Computed values

r²SCAN run on a-InGaZnO₄ (low density, 5.24 g/cc), In atom (bonded to 4 O; to 5 O without the defect; 2.39 Å from the defect) at an O vacancy (charge +2; the missing O was bonded to 3 In and 1 Zn; nearest metals In at 2.4 Å, In at 2.6 Å, Zn at 2.8 Å, In at 3.2 Å and Zn at 3.3 Å) (remark: such values missed their lab check, which had only other elements; a learned potential made the glass; includes a lasting rearrangement of the glass) finished: ¹¹⁵In nuclear quadrupole coupling constant (C_Q) = -266 MHz, asymmetry η_Q of the quadrupole coupling tensor = 0.73